DFT results

With B3LYP, we obtain for ordered Ta₀.₂₅Nb₀.₇₅As (C2, no. 5) a mixing energy relative to TaAs and NbAs in the I41md structure of -1.610 meV/atom.